At the PBE+D3(BJ) level, Pt1 S2 Se2 Zr1 in P3̄m1 shows a lattice constant a of 3.660 Å and a lattice constant c of 21.72 Å. At the DFT-PBE level, a (112̄0)-oriented surface of ordered Hg₀.₅Mg₀.₅Se₀.₅Te₀.₅ in R3m (d_slab = 11.2 Å) shows an ionization energy of 5.31 eV. According to DFT (LDA), ordered Si₁.₅Ge₀.₅C in P3m1 has a density of states within about 0.2 eV of the Fermi level of 0.176 states/eV per atom. According to DFT-HSE06, a (010)-oriented surface of ordered AlP₀.₂₅As₀.₂₅Sb₀.₅ in Cm (d_slab = 8.3 Å) has an electron affinity of 3.95 eV.